First-principles data

r²SCAN+rVV10 gives Cu substituting for Se (site 1 of 2) in gamma-InSe [R3m] (1 in 14) an energy of substitution of 3.60 eV.
DFT (LDA) gives Pb2CdS2Se [I4/mmm] an elastic tensor component C33 of 148.4 GPa, an elastic tensor component C44 of 15.90 GPa and a Hill-averaged Poisson ratio of 0.302.
HSE06@PBE predicts that the (11-20) surface of CsO3Cl [R3m] (6.3 Å film) has a CBM depth below vacuum of 0.82 eV.
DFT (r2SCAN) gives UCuGa [P63/mmc] a volume of 17.7 Å³/atom.